According to rev-vdW-DF2, the band of the O-H stretch of OH bonded to Zn (one mode per cell) at the reacting site before the step Zn-O-H* + HfCl4 → Zn-O-HfCl3* + HCl (earlier: ZnMe2 binds at O-H and loses Me as CH4, then H2O replaces the grafted group's Me with OH, releasing CH4) on OH-terminated α-cristobalite SiO₂(101) with 4.9 single Si-OH groups per nm² (1.6 nm² cell) (remark: such values missed their lab check in r2SCAN+rVV10) has a harmonic frequency of 3696 cm^-1. At the r²SCAN level, the boron-calcium pair (B_Al–Ca_Al) in wurtzite aluminium nitride (charge -1, Cs symmetry, local vibrational mode: the 3rd highest of 3, mostly of atoms other than the defect's B, in a phonon gap) (remark: its lab check passed, but had no case like this) shows a harmonic vibrational frequency of 607 cm^-1. According to rev-vdW-DF2, the band of the symmetric stretch of H bonded to B and Mo (mixed with the antisymmetric stretch of H bonded to B and Mo; the highest in wavenumber of 3 such; one mode per cell) at the reacting site after the step BH3 → BH2* + H* on bare molybdenum (110) substrate (1.1 nm² cell) (remark: such values missed their lab check in r2SCAN+rVV10; the product may have lower forms) has a harmonic frequency of 2257 cm^-1. According to GGA-PBEsol, the band of the Ga-O stretch of OH bonded to Ga and Ti (one mode per cell) at the reacting site after the step O-H* + TiCl4 → O-TiCl3* + HCl on a-InGaZnO₄ with 6.9 surface OH sites per nm² (1.2 nm² cell) (remark: such values missed their lab check in r2SCAN+rVV10; one small patch, and a learned potential made the glass; the product may have lower forms) has a harmonic frequency of 473 cm^-1. According to GGA-PBEsol, the band of the symmetric N-C stretch of CH3 bonded to N (5 modes per cell) at the reacting site after the step Ta(NMe2)5 → Ta(NMe2)4* + NMe2* on bare ruthenium (0001) substrate (1.0 nm² cell) (remark: such values missed their lab check in r2SCAN+rVV10; another conformer than in r2SCAN+rVV10; the product may have lower forms) has a mean harmonic wavenumber weighted by IR intensity of 965 cm^-1. At the r²SCAN level, the silicon-vacancy pair (Si_In–V_P) in zinc-blende indium(III) phosphide (F4̄3m) (charge 0, Cs symmetry, local vibrational mode: the 2nd highest of 6) shows a harmonic vibrational frequency of 367 cm^-1, a harmonic vibrational frequency (64-site supercell, single k-point) of 370 cm^-1 and a harmonic frequency with the defect's ²⁸Si replaced by ³⁰Si of 362 cm^-1. At the GGA-PBEsol level, the band of the less bonded N-H stretch of hydrogen-bonded NH2 bonded to Hf and Si (one mode per cell) at the reacting site before the step N-H* + N-HfCl3* → (N)2HfCl2* + HCl (earlier: HfCl4 binds at N-H and loses Cl as HCl) on β-Si₃N₄(0001) with NH₂ and NH coverages of 6.0 and 6.0 nm⁻² (1.5 nm² cell) (remark: such values missed their lab check in r2SCAN+rVV10) shows a harmonic frequency of 3369 cm^-1. At the HSE06 at r2SCAN's lattice level, B on Ga's site next to a vacancy of As in zinc-blende GaAs (F-43m) (charge +3, C3v symmetry, local vibrational mode: the 2nd highest of 2) shows a harmonic vibrational frequency (64-site supercell, single k-point) of 386 cm^-1. According to GGA-PBEsol, the band of the symmetric Rh-C stretch of C bonded to O and three Rh (mixed with the motion of the slab's own bonds; one mode per cell) at the reacting site after the step Ni(CO)4 → Ni(CO)3* + CO* on bare rhodium (111) substrate (1.0 nm² cell) (remark: such values missed their lab check in r2SCAN+rVV10; the product may have lower forms) has a harmonic frequency of 389 cm^-1. At the r2SCAN+rVV10 level, the band of the Hf-O stretch of OH bonded to Hf (one mode per cell) at the reacting site before the step O-H* + MoOCl4 → O-MoOCl3* + HCl on hydroxylated monoclinic HfO₂(1̄11) slab carrying 2.3 bridging and 2.3 terminal OH groups per square nanometer (1.3 nm² cell) (remark: such values missed their lab check in r2SCAN+rVV10; other bonds also changed, which the equation doesn't show; less sure, as it couples to atoms that were held) shows a harmonic frequency of 540 cm^-1. According to GGA-PBEsol, the band of the Si-H stretch of SiH bonded to three C (the lower in wavenumber of 2 such; one mode per cell) beside the reacting site before the step SiH4(g) → SiH3* + H* (at two bonded surface atoms (bare Si and bare C)) on otherwise H-terminated 4H-SiC(112̄0) (1.1 nm² cell) has a harmonic frequency of 2067 cm^-1. According to r²SCAN, the scandium-beryllium pair (Sc_Ga–Beᵢ) in alpha-gallium(III) nitride (charge +2, Cs symmetry, local vibrational mode: the 4th highest of 7, mostly of atoms other than the defect's Be, in a phonon gap) (remark: its lab check passed, but had no case like this) has a harmonic vibrational frequency of 502 cm^-1. At the r²SCAN level, Mg on In's site next to Si on In's site in bixbyite In2O3 (Ia-3) (charge 0, C1 symmetry, local vibrational mode: the 6th highest of 6 found about its light atoms, in a phonon gap) (remark: its lab check passed, but had no case like this; the structure may be metastable in r2SCAN; further local modes may be missing; may lie within the host's longitudinal optical band) shows a harmonic vibrational frequency of 273 cm^-1 and a harmonic vibrational wavenumber after ²⁴Mg → ²⁶Mg substitution of the defect Mg atom of 271 cm^-1. At the r2SCAN+rVV10 level, the band of the scissor of SH2 bonded to Zn (the higher in wavenumber of 2 such; one mode per cell) at the reacting site after the step S-H* + SiMe3(NMe2) → S-SiMe3* + HNMe2 on zinc-blende ZnS(110) with 1 ML of H₂S (one per surface Zn), one-third dissociated into SH and H (1.2 nm² cell) (remark: the product may have lower forms) shows a harmonic frequency of 1176 cm^-1 and a harmonic vibrational frequency upon H-to-D isotopic substitution of 840 cm^-1. According to rev-vdW-DF2, the band of the Hf-N stretch of N bonded to two C and Hf (mixed with the rock of CH3 bonded to C; 2 modes per cell) at the reacting site after the step Hf(NEtMe)4 → Hf(NEtMe)3* + NEtMe* on clean p(2×2)-reconstructed Si(100) surface with asymmetric dimers (1.2 nm² cell) (remark: the product may have lower forms) has a mean harmonic wavenumber weighted by IR intensity of 566 cm^-1. At the r²SCAN level, C on S's site next to N on S's site in 2H-MoS2 (P63/mmc) (2H polytype, at the measured lattice, charge -1, C3v symmetry, local vibrational mode: the 4th highest of 4, mostly of atoms other than the defect's N and C, in a phonon gap) (remark: its lab check passed, but had no case like this) shows a harmonic vibrational frequency of 248 cm^-1 and an ω_harm (¹²C → ¹³C at the defect's C) of 247 cm^-1.